First-principles data

rock-salt CaO (Fm-3m), Mg on Ca's site | r2SCAN with HSE06 band edges | trap level Et − Ev (+1/0): 0.33 eV | trap depth Ec − Et (+1/0): 4.98 eV
C12H18Br4 (Cc), selenium incorporated on the bromine sublattice, Wyckoff site 4a, x = 0.29, y = 0.46, z = 0.64 | r2SCAN+rVV10 with HSE06 band edges | trap level Et − Ev (+1/0): 0.25 eV | trap depth Ec − Et (+1/0): 5.11 eV | trap level Et − Ev (0/-1): 2.81 eV | trap depth Ec − Et (0/-1): 2.55 eV
CuFSSr (P4/nmm), oxygen incorporated on the fluorine sublattice | r2SCAN with HSE06 band edges | trap level Et − Ev (0/-1): 0.14 eV | trap depth Ec − Et (0/-1): 2.73 eV
GeHf3O8 (P-43m), niobium incorporated on the hafnium sublattice | DD-RSH-CAM | trap level Et − Ev (+1/0): 3.59 eV | trap depth Ec − Et (+1/0): 3.61 eV | trap level Et − Ev (0/-1): 5.39 eV | trap depth Ec − Et (0/-1): 1.81 eV
F4SrZn (I4_1/a), native zinc interstitial | r2SCAN with HSE06 band edges (remark: further charges may be stable) | trap level Et − Ev (+2/0): 5.38 eV | trap depth Ec − Et (+2/0): 2.22 eV
BaTe4O9 (C2/c), N on O's site, site 8f at 0.01 0.5 0.06 | r2SCAN with HSE06 band edges (remark: further charges may be stable) | trap level Et − Ev (+3/-1): 1.15 eV | trap depth Ec − Et (+3/-1): 3.15 eV
DyKS2 (R-3m), native potassium interstitial | r2SCAN+rVV10 with HSE06 band edges (remark: 4f levels left out) | trap level Et − Ev (+1/0): 3.15 eV | trap depth Ec − Et (+1/0): 0.06 eV
orthorhombic Bi2O5Si (Cmc2_1), tin incorporated on the bismuth sublattice | hybrid DFT (HSE06) (remark: further charges may be stable) | trap level Et − Ev (+1/-1): 2.25 eV | trap depth Ec − Et (+1/-1): 1.77 eV
forsterite (Mg2O4Si) (Pnma), nitrogen incorporated on the oxygen sublattice, crystallographic site 4c, frac. coords. [0.41, 0.25, 0.27] | r2SCAN with HSE06 band edges | trap level Et − Ev (+1/0): 1.08 eV | trap depth Ec − Et (+1/0): 5.61 eV | trap level Et − Ev (0/-1): 2.87 eV | trap depth Ec − Et (0/-1): 3.83 eV
BO3SbSr3 (P6_3/mmc), oxygen antisite on the antimony site | hybrid DFT (HSE06) | trap level Et − Ev (+1/0): 1.52 eV | trap depth Ec − Et (+1/0): 1.41 eV | trap level Et − Ev (0/-1): 2.27 eV | trap depth Ec − Et (0/-1): 0.65 eV
ZrSiO4 (I41/amd), vacancy of Si next to interstitial H | DFT (r2SCAN) (remark: the host may rearrange around v_Si–H_i(0)) | trap level Et − Ev (0/-3): 1.67 eV
CdCu2GeSSe3 (Cm), missing copper atom | r2SCAN with HSE06 band edges | trap level Et − Ev (0/-1): 0.04 eV | trap depth Ec − Et (0/-1): 0.98 eV
ordered ZnSiSb0.5As1.5 (C2), aluminum incorporated on the silicon sublattice | hybrid DFT (HSE06) | trap level Et − Ev (0/-1): 0.02 eV | trap depth Ec − Et (0/-1): 1.36 eV
inverse spinel Mg2O4Sn (Imma), aluminum incorporated on the magnesium sublattice, crystallographic site 4c, frac. coords. [0.25, 0.25, 0.25] | r2SCAN with HSE06 band edges | trap level Et − Ev (+1/0): 4.41 eV | trap depth Ec − Et (+1/0): 0.07 eV
AsCs3S4 (Pnma), missing sulfur atom, crystallographic site 4c, frac. coords. [0.21, 0.25, 0.75] | hybrid DFT (HSE06) (remark: further charges may be stable; From another starting structure this defect rearranged the whole cell, so a lower form exists, its energies are upper limits, and its levels may be wrong) | trap level Et − Ev (+2/+1): 0.26 eV | trap depth Ec − Et (+2/+1): 3.21 eV | trap level Et − Ev (+1/0): 1.01 eV | trap depth Ec − Et (+1/0): 2.46 eV
AlIn2Sb3 (I-4m2), missing antimony atom, crystallographic site 2c, frac. coords. [0, 0.5, 0.25] | r2SCAN+rVV10 with HSE06 band edges (remark: further charges may be stable) | trap level Et − Ev (+1/-1): 0.25 eV | trap depth Ec − Et (+1/-1): 0.68 eV | trap level Et − Ev (-1/-3): 0.91 eV | trap depth Ec − Et (-1/-3): 0.03 eV